Crystal	Case	Functional	Remark	Result
abstraction Nb(CH3)3Cl2(g) + H(g) → Nb(CH2)(CH3)2Cl2(g) + H2(g)	-	PW6B95-D3(BJ)//ωB97X-D3(BJ)	the same calculation in ωB97M-V missed its lab check on transition metals' reaction enthalpies; a species has a lower, rearranged form	reaction enthalpy at 298 K -31.4 kJ/mol
protolytic cleavage of a ligand from MoCl5 by CH3C(O)OH yielding Mo(CH3C(O)O)Cl4 and HCl in the gas phase	-	r²SCAN-D4//ωB97X-D3(BJ) (ωB97X-V for some structures)	the same calculation in ωB97M-V missed its lab check on transition metals' reaction enthalpies	reaction enthalpy at 298 K -34.8 kJ/mol
the gas-phase protolysis Ta(NH2)Cl4 + NH3 → Ta(NH2)2Cl3 + HCl	-	PW6B95-D3(BJ)//ωB97X-D3(BJ)	the same calculation in ωB97M-V missed its lab check on transition metals' reaction enthalpies	reaction enthalpy at 298 K 48.1 kJ/mol
ligand-exchange pathway from MoO2(CH3)Cl + Al(CH3)3 to MoO2(CH3)2 + Al(CH3)2Cl in the gas phase	-	r²SCAN-D4//ωB97X-D3(BJ)	not checked against measurements	reaction enthalpy at 298 K -29.6 kJ/mol
abstraction reaction CH3 + Cu(Me-amd) → CH4 + Cu(CH3NC(CH3)NCH2) (gas phase)	Me-amd: N,N'-dimethylacetamidinate	ωB97M-V//ωB97X-D3(BJ)	this method missed its lab check on transition metals' reaction enthalpies	reaction enthalpy at 298 K -103.7 kJ/mol; Gibbs energy of reaction at 100 °C and 1 bar -96.9 kJ/mol; Gibbs energy of reaction at 200 °C and 1 bar -95.2 kJ/mol; Gibbs energy of reaction at 300 °C and 1 bar -93.4 kJ/mol; Gibbs energy of reaction at 400 °C and 1 bar -91.7 kJ/mol
the gas-phase addition W((CH3)3CN)2(N(CH3)2)2 + H2O → W((CH3)3CNH)((CH3)3CN)(N(CH3)2)2(OH)	-	PBE0-D3(BJ)//ωB97X-D3(BJ)	not checked against measurements	reaction enthalpy at 298 K -41.8 kJ/mol
gas-phase oxidative-addition pathway from Pt(CH3)2(CO) + SiH2Cl2 to PtH(SiHCl2)(CH3)2(CO)	-	CCSD(T)//ωB97X-D3(BJ)	the same calculation in ωB97M-V missed its lab check on transition metals' reaction enthalpies; the bond is only partly broken in the product	reaction enthalpy at 298 K -94.2 kJ/mol
ligand-exchange pathway from ZnCl2 + SiH2I2 to ZnClI + SiH2ClI in the gas phase	-	PW6B95-D3(BJ)//ωB97X-D3(BJ)	not checked against measurements	reaction enthalpy at 298 K -37.1 kJ/mol
ligand-exchange pathway from SiHCl3 + SnCl4 to SiCl4 + SnHCl3 in the gas phase	-	ωB97M-V//ωB97X-D3(BJ)	not checked against measurements	reaction enthalpy at 298 K -20.5 kJ/mol; Gibbs energy of reaction at 100 °C and 1 bar -19.8 kJ/mol; Gibbs energy of reaction at 200 °C and 1 bar -19.9 kJ/mol; Gibbs energy of reaction at 300 °C and 1 bar -20.2 kJ/mol; Gibbs energy of reaction at 400 °C and 1 bar -20.5 kJ/mol
ligand-exchange pathway from PtCl2(CO)2 + SiF4 to PtClF(CO)2 + SiClF3 in the gas phase	-	r²SCAN-D4//ωB97X-D3(BJ)	not checked against measurements	reaction enthalpy at 298 K 111.4 kJ/mol
the gas-phase oxidative addition Pt(CH3)2(cod) + H2S → PtH(CH3)2(cod)(SH)	cod: 1,5-cyclooctadiene	PW6B95-D3(BJ)//ωB97X-D3(BJ)	the same calculation in ωB97M-V missed its lab check on transition metals' reaction enthalpies; the path may end in a higher isomer of the product	reaction enthalpy at 298 K 30.9 kJ/mol
gas-phase reaction Ti(OH)3Cl + H2O → Ti(OH)4 + HCl	-	r²SCAN-D4//ωB97X-D3(BJ)	the same calculation in ωB97M-V missed its lab check on transition metals' reaction enthalpies	reaction enthalpy at 298 K 33.3 kJ/mol
ligand-exchange pathway from InCl3 + GeH4 to InHCl2 + GeH3Cl in the gas phase	-	CCSD(T)//ωB97X-D3(BJ)	not checked against measurements	reaction enthalpy at 298 K 28.4 kJ/mol
silylation channel of the gas-phase MoCl5 + Si2Cl6 reaction leading to Mo(SiCl3)Cl4 + SiCl4	-	ωB97M-V//ωB97X-D3(BJ)	not checked against measurements; an atom bridges the metal and another atom in the product	reaction enthalpy at 298 K -58.0 kJ/mol; Gibbs energy of reaction at 100 °C and 1 bar -53.3 kJ/mol; Gibbs energy of reaction at 200 °C and 1 bar -52.7 kJ/mol; Gibbs energy of reaction at 300 °C and 1 bar -52.2 kJ/mol; Gibbs energy of reaction at 400 °C and 1 bar -51.9 kJ/mol
gas-phase oxidative-addition pathway from RhCl3 + PH3 to RhH(PH2)Cl3	-	r²SCAN-D4//ωB97X-D3(BJ)	the same calculation in ωB97M-V missed its lab check on transition metals' reaction enthalpies; a ground state's spin is unsure; a species has a lower, rearranged form; the bond is only partly broken in the product	reaction enthalpy at 298 K -55.4 kJ/mol
the gas-phase abstraction Rh(Me-amd)(CO)2 + Cl → Rh(CH3NC(CH2)NCH3)(CO)2 + HCl	Me-amd: N,N'-dimethylacetamidinate	ωB97M-V//ωB97X-D3(BJ)	this method missed its lab check on transition metals' reaction enthalpies	reaction enthalpy at 298 K -26.8 kJ/mol; Gibbs energy of reaction at 100 °C and 1 bar -34.5 kJ/mol; Gibbs energy of reaction at 200 °C and 1 bar -37.2 kJ/mol; Gibbs energy of reaction at 300 °C and 1 bar -40.0 kJ/mol; Gibbs energy of reaction at 400 °C and 1 bar -43.0 kJ/mol
gas-phase oxidative-addition pathway from Ru(C6H6) + HF to RuH(C6H6)F	-	PW6B95-D3(BJ)//ωB97X-D3(BJ) (ωB97X-V for some structures)	the same calculation in ωB97M-V missed its lab check on transition metals' reaction enthalpies	reaction enthalpy at 298 K -152.4 kJ/mol
protolytic cleavage of a ligand from InCl3 by HN(CH3)2 yielding In(N(CH3)2)Cl2 and HCl in the gas phase	-	r²SCAN-D4//ωB97X-D3(BJ)	-	reaction enthalpy at 298 K 87.2 kJ/mol
the gas-phase oxidative addition Rh(CH2CHCH2)(CO)2 + GeH4 → RhH(CH2CHCH2)(GeH3)(CO)2	-	PW6B95-D3(BJ)//ωB97X-D3(BJ)	the same calculation in ωB97M-V missed its lab check on transition metals' reaction enthalpies; a species has a lower, rearranged form	reaction enthalpy at 298 K -8.8 kJ/mol
ligand-exchange pathway from IrH3F3 + SiH4 to IrH4F2 + SiH3F in the gas phase	-	r²SCAN-D4//ωB97X-D3(BJ)	not checked against measurements; a species has a lower, rearranged form; strong spin-orbit coupling is left out; a species is a high-lying quartet, not what would really form	reaction enthalpy at 298 K -113.2 kJ/mol
the gas-phase protolysis Pt(CH3)CpF2 + HF → PtCpF3 + CH4	-	PW6B95-D3(BJ)//ωB97X-D3(BJ)	the same calculation in ωB97M-V missed its lab check on transition metals' reaction enthalpies	reaction enthalpy at 298 K 56.9 kJ/mol
gas-phase abstraction Co(Me-amd)2 + OH → Co(CH3NC(CH3)NCH2)(Me-amd) + H2O	Me-amd: N,N'-dimethylacetamidinate	PBE0-D3(BJ)//ωB97X-D3(BJ)	the same calculation in ωB97M-V missed its lab check on transition metals' reaction enthalpies; spin-contaminated	reaction enthalpy at 298 K -135.6 kJ/mol
gas-phase reaction B(CH3)3 + PH3 → CH3B(CH3)PH2 + CH4	-	r²SCAN-D4//ωB97X-D3(BJ)	-	reaction enthalpy at 298 K -23.0 kJ/mol
gas-phase reaction Ru(chd)(CO)2 + SiH3NHSiH3 → RuH(N(SiH3)2)(chd)(CO)2	second reactant: a molecular model of an imide bridge; surface modeled: silicon nitride; chd: 1,3-cyclohexadiene	PW6B95-D3(BJ)//ωB97X-D3(BJ)	not checked against measurements; the new group bends back onto the metal, which a surface may not allow; a species has a lower, rearranged form; an atom bridges the metal and another atom in the product	reaction enthalpy at 298 K -19.8 kJ/mol